Simulation summary

C6H4ClNO (space group P21), -2% biaxial strain in the (100) plane by r²SCAN+D3(BJ) -> mean electron effective mass 3.31 m_e
Cu2SnSe2Te (space group Imm2) by r2SCAN meta-GGA -> density of states within about 0.2 eV of the Fermi level 0.038 states/eV per atom
Ti2W10Al3Cu (space group Fmm2), +3% biaxial strain in the (001) plane by EAM (force field) -> energy relative to the unstrained cell 43.84 meV/atom, mean in-plane stress, positive in tension 13.58 GPa
ZnGaAsS (space group R3m), -1.6% biaxial strain in the (0001) plane by r2SCAN meta-GGA -> computed band gap 1.48 eV
Sr2MgBi2 (space group Cmc21) by DFT (PBEsol) -> computed smallest direct gap 0.548 eV
MnGa2Al6 (space group P-62m), P-62m order with 0% unlike pairs by SCAN -> computed band gap 0.00 eV
TaP (space group Cmcm), +2% biaxial strain in the (001) plane, other dimensions held by r2SCAN meta-GGA -> mean distance to the nearest neighbour 2.519 Å, shortest distance from P to its first shell of neighbours 2.519 Å, longest distance from P to its first shell of neighbours 2.929 Å
Ta6AgAu (space group Pm-3) by PET-MAD-S 1.6 (machine-learned potential) -> formation energy 0.10 eV/atom
NbSbTe (space group P4/nmm) by PBEsol+SOC -> density of states within about 0.2 eV of the Fermi level 1.056 states/eV per atom
TaGe2 (space group Fddd) by r2SCAN meta-GGA -> formation energy 0.00 eV/atom
YFe2Al2 (space group I4/mmm) by HSE06 hybrid DFT (remark: doubtful: it relaxed to a cell whose proportions differ from the given one's by over 8%) -> computed band gap 0.00 eV
Ba5AuZn4 (space group P4/mmm), +0.75% uniaxial strain along [100] by r2SCAN meta-GGA -> density of states within about 0.2 eV of the Fermi level 0.867 states/eV per atom, energy relative to the unstrained cell 0.287 meV/atom, uniaxial stress, positive in tension 0.273 GPa